First-principles data

r²SCAN predicts that MnRh4Zn3 (Pmmm, No. 47) has a site magnetic moment (max.) of 3.67 μ_B, a magnetization of 0.44 T, an abs(P(E_F)) of 31 % and an energetic preference for ferromagnetism over the lowest-lying alternative ordering of 20 meV per magnetic atom.